Calculated properties

ScLuAs2O8 (I-4, No. 82)
functional: HSE06 hybrid DFT
highest zone-centre vibration of the computed cell: 840.0 cm⁻¹
energy of mixing from LuAsO4 and ScAsO4 in the I41/a structure: 8.989 meV/atom